## Mn₂FeTaO₆ (space group P1)
r2SCAN results
volume: 11.1 Å3/atom